DFT results

1. pristine Ru(0001), reaction Hf(NEtMe)4 → C12H31HfN4* + H* (by C-H scission; Hf(NEtMe)4 = tetrakis(ethylmethylamido)hafnium) at a full inhibitor layer of butanethiol (bound by BuSH → C4H9S* + ½ H2; 5.7 per nm²), supercell area 1.57 nm², p_gas = 10 Pa: transition-state theory on optB88-vdW//r²SCAN+rVV10 (remark: not checked against measurements; from a constrained structure, not a true saddle; the final products' energy is unknown; with estimated vibrations) log10 of the net rate per site in s⁻¹, ignoring competing reactions (150 °C) -66.4, log10 of the net rate per site in s⁻¹, ignoring competing reactions (250 °C) -55.1, log10 of the net rate per site in s⁻¹, ignoring competing reactions (350 °C) -47.3